First-principles data

Compound  Symmetry  System  Method  Remark  Result
In2V2O7  #12  -  r2SCAN  -  calculated density 5.03 g/cm³; energy relative to competing phases 16 meV atom⁻¹; cohesive energy 5.36 eV atom⁻¹
Li3Ag2  P4/mmm  -  r2SCAN+rVV10, from the Fermi surface  -  mean free-carrier plasma frequency ωpl 6.41 eV
BiSe2  #12  -  r2SCAN  -  high-frequency dielectric constant ε∞ (r2SCAN) 16.11
Ca2Ir2Si2B  C2/m  -  r2SCAN, Reuss's bound at 300 K  -  BR (300 K, r2SCAN) 95.6 GPa
BaCoO2  #152  -  r2SCAN  -  K0 91 GPa
ordered IrSn0.5Si0.5  #59  -  r2SCAN  -  imaginary part of the interband dielectric function averaged over 800–2500 nm 17.4; ⟨σ_abs⟩/V over the 700–1350 nm band for a small sphere in H₂O 6.7 μm² per μm³; ⟨σ_abs⟩/V over the 400–700 nm band for a small sphere in H₂O 14.9 μm² per μm³
Ba5V5O14  #164  -  r2SCAN  -  calculated density 5.57 g/cm³; energy relative to competing phases -4 meV atom⁻¹; cohesive energy 6.02 eV atom⁻¹
Fe2GeO5  #2  -  r2SCAN+U  without scattering by spins  κL along a at 300 K (BTE, r2SCAN+U) 9.04 W m⁻¹ K⁻¹; κ_lat,b (300 K, BTE, r²SCAN+U) 7.31 W m⁻¹ K⁻¹; κL along c at 300 K (r2SCAN+U, phonon BTE) 8.65 W m⁻¹ K⁻¹; maximum directional κL at 300 K from the r2SCAN+U phonon Boltzmann transport equation 9.95 W m⁻¹ K⁻¹; orientation-averaged κph at 300 K with all elements monoisotopic (Boltzmann transport, r2SCAN with a Hubbard U correction) 8.33 W m⁻¹ K⁻¹
wurtzite-stannite Cu2MgSiS4  -  -  r2SCAN+rVV10  -  net spin moment 0.00 μB per atom
YPt2Si  #62  (201) slab  r2SCAN  -  electron work function 4.07 eV
Pd5Se8  #216  -  r2SCAN+rVV10  -  average volume per atom 21.8 Å³/atom
Rb2Tl2V2O7  #164  -  Boltzmann equation in r2SCAN+U  -  r2SCAN+U BTE mode-averaged phonon linewidth normalized by frequency at 300 K 8.45 %
Y3Te2Se2  C2/m  -  the Boltzmann equation for a metal (on r2SCAN's electron-phonon coupling, with PBEsol's spin-orbit correction)  -  r2SCAN electron mean free path at 300 K, including any spin-orbit correction 8.5 nm; phonon-limited electrical resistivity at 300 K (r2SCAN, including any spin-orbit correction) 41.32 μΩ-cm; 300 K resistivity of 8-nm-wide square nanowires from r2SCAN, corrected for spin-orbit interaction where applicable 56.6 μΩ-cm; electron Drude lifetime τD at T = 300 K from r2SCAN, with spin–orbit correction if any 13.0 fs; electrical resistivity anisotropy ratio (max/min) 1.79; smallest principal value of the phonon-limited resistivity tensor at 300 K 31.70 μΩ-cm
SrCaMgP2  #36  -  r2SCAN+rVV10  -  calculated density 2.89 g/cm³; energy relative to competing phases -21 meV atom⁻¹; cohesive energy 3.90 eV atom⁻¹
Ga3AsTeSe2  #8  -  HSE06 with spin-orbit coupling  -  spin splitting at the bottom of the conduction band with the HSE06 hybrid functional 6 meV; HSE06 linear spin-splitting constant α_CBM 0.471 eV Å; relative weight of the Rashba component in the HSE06 conduction-band-edge spin texture 99 %; HSE06 single-axis weight of the spin polarisation at the bottom of the conduction band 58 %; HSE06 overall share of conduction-band-edge spins along a single axis 58 %; HSE06 VBM valley splitting 0.000 meV
X1-Gd2SiO5  -  U: 5, valence: 3  r2SCAN+U, with Gd³⁺ and U = 5 eV  -  uppermost filled 4f level position calculated with r2SCAN + Hubbard U -4.7 eV; energy position of the first unoccupied 4f state from r²SCAN+U 7.0 eV